| formula | symmetry | functional | remark | formation energy referenced to the Pnma phases of GeSe and GeS [meV atom⁻¹] |
|---|---|---|---|---|
| Ge2SeS | Pmc21 | SCAN | doubtful: it includes the strain energy of another functional's geometry | 6.973 |